Within BLYP, a neutral Ni vacancy (next to 4 Al, 4 Cu and 6 Ni) in Ni3CuAl2 in P4/mmm (24-atom cell) (remark: doubtful: the average over energy may be far from the value at the Fermi level itself, and can even change the other way) is found to have a DOS within ~0.4 eV of E_F of 0.451 states/eV per atom.

Nickel substituting for manganese (site 1 of 2) in Ti-Mn compound Ti3Mn2 in P4/mmm, No. 123 (1 out of 16) was studied in PBEsol, where its substitutional energy equals -0.71 eV.

Within r2SCAN, magnesium beryllium mercury sulfide (MgBeHg6S8) in F-43m, No. 216 (remark: doubtful: two programs disagree under PBEsol) is found to have a heat of formation of -0.47 eV/atom.

Within r²SCAN+D3(BJ)-ATM, a neutral indium-site vacancy (site 2 of 2) in indium aluminum nitride (In3Al2N5) in R-3m, No. 166 (40-atom supercell, elemental reference states) is found to have an energy of formation of 4.54 eV.

The (110) facet of tungsten vanadium oxide (WVO4) in I41md, No. 109 (4.7 Å thick) was studied in PBEsol, where its VBM depth below vacuum equals 5.22 eV.

Within HISS, lead substituting for gallium (site 4 of 4) in Ga4SeS3 in C2/m, No. 12 (1 out of 24) is found to have a net spin magnetization integrated over the cell of 1 μ_B and a max. atomic spin moment m_s of 0.141 μ_B.

Within HISS, BaPdCl4 in Pbcn is found to have a theoretical minimum direct energy gap of 4.019 eV.

The (11-20) surface of BaZnSi in P63/mmc (4.3 Å film) was studied in PET-OMat-S (machine-learned potential), where its surface energy equals 0.61 J/m^2.